With HSE06 (partly with r²SCAN force constants) + T-matrix and Boltzmann transport, we obtain for F on C's site in 3C-SiC (F-43m) (charge +2, 1 unpaired electron, no free-carrier scattering, 1e20 defects/cm³) (remark: the same calculation in r2SCAN missed its lab check on dopants that give free carriers; the defect's scattering is probably a little low; leaves out scattering by the defect's spin or reorientation; from a small supercell, whose images affect the defect strongly; rough, as an atom is too loosely held to be harmonic) an average rate of phonon scattering by defects at 2 THz from bond-stiffness changes alone of 3.4 ns⁻¹, an average rate of phonon scattering by defects at 3 THz from bond-stiffness changes alone of 130 ns⁻¹, an average rate of phonon scattering by defects at 4 THz from bond-stiffness changes alone of 190 ns⁻¹, an average rate of phonon scattering by defects at 6 THz from bond-stiffness changes alone of 58 ns⁻¹, an average rate of phonon scattering by defects at 8 THz from bond-stiffness changes alone of 160 ns⁻¹ and an average rate of phonon scattering by defects at 12 THz from bond-stiffness changes alone of 82 ns⁻¹.

With HSE06-D3(BJ)//r²SCAN+rVV10 with a ωB97M-V cluster correction, we obtain for the reaction GeH3SiH3(g) → GeH3* + SiH3* (dissociative adsorption) at the two atoms of one dimer (bare Si and bare Si) on otherwise passivated Si(001)-(2×1):Cl surface (lateral cell size 2.36 nm²) (remark: not checked against measurements) a reactant adsorption energy (negative if bound) of -0.84 eV and a reaction energy relative to the separated reactants of -2.75 eV.

Calculations on a Ga atom (bonded to 5 O at 1.88 to 2.05 Å; 3.1 Å from the defect's centre; 3.5 Å into the amorphous In3GaZn2O8 from the interface) at an O vacancy with added 2 H (charge +4; 2.1 Å into the amorphous In3GaZn2O8 from the interface) in a stack of all-amorphous HfO2-on-In3GaZn2O8 stack with HSE06 (remark: one small model of the interface; includes a wider rearrangement of the stack; the passivant doesn't stay bonded at the defect) yield a ground-state intrinsic atomic orbital (IAO) charge on the gallium atom of 1.06 e.

Calculations on the reaction SiH2Cl2* → SiHCl2* + H* on Ni/Si-terminated NiSi(111) precovered with 1.3 iPr-amd per nm² (1.54 nm² cell, iPr-amd: N,N'-diisopropylacetamidinate) with optB88-vdW//rev-vdW-DF2 (remark: the same calculation in rev-vdW-DF2 missed its lab check on clean surfaces' barriers; the saddle is mainly another motion than the bond's breaking; the clean surface's cell may differ in width) yield a change in transition-state energy from the clean surface, with both energies relative to the gas of -0.23 eV.

Calculations on a Ga atom (bonded to 4 O; 3.48 Å from the defect) at an O vacancy holding one H (charge +1; as H on metal; the missing O was bonded to 2 In and 2 Zn; nearest metals Zn at 2.0 Å, In at 2.1 Å, In at 2.4 Å, Zn at 2.5 Å and Zn at 3.5 Å) in amorphous In-Ga-Zn oxide (In:Ga:Zn = 2:1:3) with HSE06 on r²SCAN geometries (remark: such values missed their lab check; a learned potential made the glass) yield a ⁷¹Ga quadrupole coupling C_Q (eQV_zz/h) of 15.1 MHz.

With TASK on r²SCAN geometries, we obtain for diamond (Fd-3m) with N on 3.12% of the C sites (5.5×10²¹ cm⁻³) (periodic array of neutral dopants, at the undoped r2SCAN lattice, site symmetry 3m, no spin-orbit coupling) (remark: not checked against measurements) a calculated band centre of the majority-spin N p impurity band in the band gap above the VBM of 2.29 eV, a calculated lower band edge of the majority-spin N p defect band within the gap, above EV of 2.01 eV, a calculated upper band edge of the in-gap N p level (majority spin) above the VB edge of 2.62 eV, an in-gap N p-level filling (majority spin) of 100 % and an on-site N contribution to the majority-channel N p state in the forbidden gap of 27 %.

Calculations on gaseous GeH3Br with ωB97X-D3(BJ) yield a permanent electric dipole moment (μ) of 1.96 D.

Calculations on vanadium monocarbide (Fm-3m) (stretched along [100], otherwise unconstrained) with RPBE (remark: past the first instability in r2SCAN) yield a true tensile stress σ at ε = 5% of 21.0 GPa, a true tensile stress σ at ε = 7.5% of 27.4 GPa, a true tensile stress σ at ε = 10% of 31.6 GPa, a true tensile stress σ at ε = 12.5% of 34.0 GPa, a true tensile stress σ at ε = 15% of 35.1 GPa and a true tensile stress σ at ε = 17.5% of 35.2 GPa.

With LDA, we obtain for polar orthorhombic (Pca21) HfO2 with Y on 3.12% of the cation sites and V on 3.12% of the cation sites (stress-free, one quasi-random Hf30YVO64 cell, single domain, axis 1 the long one and 3 along the polarization as counted from fluorite) (remark: not checked against measurements) an elastic constant C44 of 87 GPa, an elastic constant C55 of 79 GPa and an elastic constant C66 of 130 GPa.

With HSE06, we obtain for a vacancy on the Ga site near the interface of Al2O3 and As-terminated In0.5Ga0.5As (001) (5.4 Å toward the In0.5Ga0.5As interior from interface 2, at the lower, As-terminated (001) face of In0.5Ga0.5As against Al2O3, 4 As neighbour shell) (remark: one site in one model; one charge is only metastable; this method missed its lab check) an Et − Ev (-2/-3), In0.5Ga0.5As of 0.64 eV, a thermodynamic transition level (-2/-3), energy below the conduction band edge of In0.5Ga0.5As of -0.12 eV, a (-2/-3) charge transition level above the VBM of amorphous Al2O3 of 4.22 eV and a depth of the (-2/-3) defect level below the conduction band edge of amorphous Al2O3 of 1.22 eV.

Calculations on the band of the antisymmetric N-H stretch of hydrogen-bonded NH2 bonded to Si (one mode per cell) at the reacting site after the step N-H* + SiMe3(NMe2) → N-SiMe3* + HNMe2 on amorphous Si3N4 with 4.3 NH2/nm² and 4.3 NH/nm² (A_cell = 1.2 nm²) with PBEsol (remark: one small patch, and a learned potential made the glass; the product may have lower forms) yield an avg. bond length (stretching bonds) of 1.022 angstrom.

Calculations on a surface Ti atom (bonded to 5 O, and to C of the adsorbate; 0.9 Å below the adsorbate-free surface's top heavy atom) beside the adsorbed product of the step InMe3 → InMe2* + Me* on clean rutile-TiO2(110) slab (coverage = 0.87/nm2) with r²SCAN ΔSCF on r²SCAN+rVV10 geometries (remark: its lab check passed, but had no case like this; the product may have lower forms; less sure for a transition metal in a compound) yield an initial-state contribution to the Ti 2p3/2 core-level shift relative to the substrate peak of -0.48 eV.